With r2SCAN with HSE06 band edges, we obtain for O_i in rhombohedral Bi6SeO12 [R-3, rhombohedral] (remark: further charges may be stable) a luminescence band width at 300 K for capture of an electron by the defect with charge 0 of 0.57 eV.

Calculations on a nearest-neighbor v_C–Al_C pair in cubic C [Fd-3m, cubic] with r²SCAN yield a (0/+) charge transition level above the VBM of 0.31 eV, an acceptor ionization energy (−/0) of 1.00 eV and a (2−/−) charge transition level above the VBM of 2.41 eV.